Calculated properties

We ran r2SCAN+SOC on LaTiAlGe2(100) [I-4m2] (slab thickness = 4.1 Å) (remark: doubtful: it includes the strain energy of another functional's geometry) and found that its specific surface energy is 1.27 J m-2. We ran AM05 on CuBiSF2(110) [Cmcm] (slab thickness = 7.3 Å) (remark: doubtful: it includes the strain energy of another functional's geometry) and found that its specific surface energy is 0.34 J m-2.